Computed values

HSE06 on r2SCAN geometries gives an In atom (with a share of the trapped electrons; neighbours O at 2.17, 2.21, 2.22, 2.23 and 2.30 Å; nearest metal Ga at 2.84 Å; 1.88 Å from the defect) at an O vacancy (charge 0; the missing O was bonded to 1 In and 2 Ga; nearest metals Ga at 1.5 Å, In at 1.9 Å, Ga at 2.4 Å, Ga at 3.3 Å and Ga at 3.7 Å) in amorphous multicomponent oxide with In, Ga and Zn cations in a mole ratio of 2:3:1 (remark: such values missed their lab check, which had only other elements; a learned potential made the glass; the sign means little, as η is near 1) a ¹¹⁵In quadrupolar coupling constant C_Q of 100 MHz and an EFG tensor asymmetry of 0.97.
r2SCAN with semicore states predicts that an In atom (bonded to 6 O at 2.09 to 2.37 Å) (the higher in coupling of 2 such) in In₂O₃ in the amorphous phase (no defects, quench #7) (remark: such values missed their lab check, which had only other elements; a learned potential made the glass) has a ¹¹⁵In quadrupolar coupling constant C_Q of -233 MHz.
r2SCAN with semicore states gives an In atom (bonded to 6 O at 2.09 to 2.33 Å) in amorphous indium-gallium oxide (3:1 In:Ga) (no defects, quench #7) (remark: such values missed their lab check, which had only other elements; a learned potential made the glass; the sign means little, as η is near 1) a ¹¹⁵In quadrupolar coupling constant C_Q of 201 MHz.
HSE06 on r2SCAN geometries predicts that an In atom (bonded to 6 O; 2.78 Å from the defect) at interstitial H (charge -1; as H on metal; nearest metals Ga at 1.6 Å, Zn at 2.1 Å, In at 2.8 Å, Zn at 3.0 Å and Zn at 3.2 Å) in amorphous multicomponent oxide with In, Ga and Zn cations in a mole ratio of 1:2:1 (remark: such values missed their lab check, which had only other elements; a learned potential made the glass; usually not the lowest form at this charge; the sign means little, as η is near 1) has a ¹¹⁵In quadrupolar coupling constant C_Q of -110 MHz.
r2SCAN with semicore states gives an In atom (bonded to 6 O at 2.10 to 2.26 Å) in amorphous indium-gallium oxide (2:1 In:Ga) (no defects, quench #4) (remark: such values missed their lab check, which had only other elements; a learned potential made the glass) a ¹¹⁵In quadrupolar coupling constant C_Q of -196 MHz.
HSE06 on r2SCAN geometries gives an In atom (with a share of the trapped electrons; neighbours O at 2.04, 2.13, 2.16 and 2.38 Å; nearest metal In at 2.83 Å; 2.45 Å from the defect) at interstitial H (charge -1; as a hydroxyl; nearest metals In at 2.4 Å, Zn at 2.5 Å, In at 2.7 Å, In at 2.9 Å and In at 2.9 Å) in amorphous In-Zn oxide (In:Zn = 5:1) (remark: such values missed their lab check, which had only other elements; a learned potential made the glass; it may ionize in a larger cell; metals trap two of the electrons, and in HSE06 such forms are almost never as stable as charge +1; the sign means little, as η is near 1) a ¹¹⁵In quadrupolar coupling constant C_Q of 198 MHz and an EFG tensor asymmetry of 0.89.
r2SCAN with semicore states predicts that an In atom (bonded to 6 O at 2.10 to 2.24 Å) in amorphous In-Zn oxide (In:Zn = 2:1) (defect-free, quenched sample 8) (remark: such values missed their lab check, which had only other elements; a learned potential made the glass) has a ¹¹⁵In quadrupolar coupling constant C_Q of 194 MHz.
DFT-r2SCAN gives an In atom (bonded to 6 O; 3.60 Å from the defect) at an O vacancy (charge +2; the missing O was bonded to 2 In and 1 Ga; nearest metals In at 2.3 Å, In at 2.4 Å, Ga at 3.3 Å, In at 3.4 Å and In at 3.6 Å) in amorphous indium-gallium oxide (1:1 In:Ga) (remark: such values missed their lab check, which had only other elements; a learned potential made the glass) a ¹¹⁵In quadrupolar coupling constant C_Q of 174 MHz and an EFG tensor asymmetry of 0.88.
LAK on r2SCAN geometries predicts that an In atom (bonded to 6 O at 2.12 to 2.26 Å) in amorphous In-Zn oxide (In:Zn = 1:1) (defect-free, quenched sample 6) (remark: such values missed their lab check, which had only other elements; a learned potential made the glass) has a ¹¹⁵In quadrupolar coupling constant C_Q of -61 MHz.
r2SCAN with semicore states predicts that an In atom (bonded to 6 O at 2.07 to 2.54 Å) in amorphous multicomponent oxide with In, Ga and Zn cations in a mole ratio of 3:2:1 (no defects, quench #4) (remark: such values missed their lab check, which had only other elements; a learned potential made the glass) has a ¹¹⁵In quadrupolar coupling constant C_Q of -204 MHz.
r2SCAN with semicore states gives an In atom (bonded to 6 O at 2.12 to 2.44 Å) in amorphous In-Zn oxide (In:Zn = 1:5) (defect-free, quenched sample 5) (remark: such values missed their lab check, which had only other elements; a learned potential made the glass) a ¹¹⁵In quadrupolar coupling constant C_Q of -170 MHz.
DFT-r2SCAN predicts that an In atom (with a share of the trapped electrons; neighbours O at 2.13, 2.15 and 2.23 Å; nearest metal In at 2.89 Å; 2.62 Å from the defect) at interstitial H (charge -1; as a hydroxyl; nearest metals In at 2.6 Å, In at 2.7 Å, In at 2.7 Å, In at 2.7 Å and In at 2.7 Å) in amorphous multicomponent oxide with In, Ga and Zn cations in a mole ratio of 4:1:1 (remark: such values missed their lab check, which had only other elements; a learned potential made the glass; the structure isn't a minimum in HSE06; it may ionize in a larger cell; metals trap two of the electrons, and in HSE06 such forms are almost never as stable as charge +1) has a ¹¹⁵In quadrupolar coupling constant C_Q of -183 MHz and an EFG tensor asymmetry of 0.76.
DFT-r2SCAN predicts that an In atom (bonded to 5 O; 3.95 Å from the defect) at an O vacancy holding two H (charge 0; as two H on metals; the missing O was bonded to 1 In, 1 Ga and 1 Zn; nearest metals Ga at 1.7 Å, Zn at 2.1 Å, In at 2.2 Å, Zn at 3.4 Å and Ga at 3.5 Å) in amorphous multicomponent oxide with In, Ga and Zn cations in a mole ratio of 2:1:2 (remark: such values missed their lab check, which had only other elements; a learned potential made the glass) has a ¹¹⁵In quadrupolar coupling constant C_Q of 303 MHz and an EFG tensor asymmetry of 0.49.
r2SCAN with semicore states gives an In atom (bonded to 6 O at 2.09 to 2.37 Å) in amorphous indium-gallium oxide (1:2 In:Ga) (no defects, quench #4) (remark: such values missed their lab check, which had only other elements; a learned potential made the glass) a ¹¹⁵In quadrupolar coupling constant C_Q of -321 MHz.
HSE06 on r2SCAN geometries gives an In atom (bonded to 5 O; 3.71 Å from the defect) at an O vacancy with one H 3.9 Å away (charge -1; as H on metal; the missing O was bonded to 2 In and 1 Zn; the metals nearest to the vacant site are Ga at 1.1 Å, Zn at 1.8 Å, Zn at 2.0 Å, In at 3.3 Å and Zn at 3.4 Å) in amorphous In-Ga-Zn oxide (In:Ga:Zn = 3:1:1) (remark: such values missed their lab check, which had only other elements; a learned potential made the glass; it may ionize in a larger cell; metals trap two of the electrons, and in HSE06 such forms are almost never as stable as charge +1) a ¹¹⁵In quadrupolar coupling constant C_Q of -360 MHz.
HSE06 on r2SCAN geometries predicts that an In atom (bonded to 5 O; to 6 O without the defect; 2.77 Å from the defect) at an O vacancy (charge +2; the missing O was bonded to 1 In, 1 Ga and 1 Zn; nearest metals Ga at 2.0 Å, Zn at 2.3 Å, In at 2.8 Å, Ga at 3.1 Å and Zn at 3.1 Å) in amorphous multicomponent oxide with In, Ga and Zn cations in a mole ratio of 1:4:1 (remark: such values missed their lab check, which had only other elements; a learned potential made the glass; includes a lasting rearrangement of the glass) has a ¹¹⁵In quadrupolar coupling constant C_Q of 156 MHz.
LAK on r2SCAN geometries gives an In atom (bonded to 4 O; 3.68 Å from the defect) at an O vacancy holding one H (charge +1; as H on metal; the missing O was bonded to 1 In and 3 Zn; nearest metals Zn at 1.7 Å, In at 1.9 Å, Zn at 2.2 Å, Zn at 2.7 Å and In at 3.3 Å) in amorphous In-Zn oxide (In:Zn = 1:2) (remark: such values missed their lab check, which had only other elements; a learned potential made the glass; the sign means little, as η is near 1) a ¹¹⁵In quadrupolar coupling constant C_Q of 169 MHz.
HSE06 on r2SCAN geometries gives an In atom (bonded to 6 O; 3.56 Å from the defect) at an O vacancy holding two H (charge +2; as one H on metal and a hydroxyl; the missing O was bonded to 2 In and 1 Ga; nearest metals Ga at 1.8 Å, In at 2.0 Å, In at 2.3 Å, In at 3.2 Å and In at 3.5 Å) in amorphous multicomponent oxide with In, Ga and Zn cations in a mole ratio of 10:1:1 (remark: such values missed their lab check, which had only other elements; a learned potential made the glass) a ¹¹⁵In quadrupolar coupling constant C_Q of 166 MHz.
LAK on r2SCAN geometries gives an In atom (bonded to 6 O; to 5 O without the defect; 3.66 Å from the defect) at an O vacancy (charge +2; the missing O was bonded to 3 Ga; nearest metals Ga at 1.8 Å, Ga at 1.9 Å, Ga at 3.3 Å, Ga at 3.5 Å and Ga at 3.6 Å) in amorphous indium-gallium oxide (1:5 In:Ga) (remark: such values missed their lab check, which had only other elements; a learned potential made the glass; includes a lasting rearrangement of the glass) a ¹¹⁵In quadrupolar coupling constant C_Q of 159 MHz.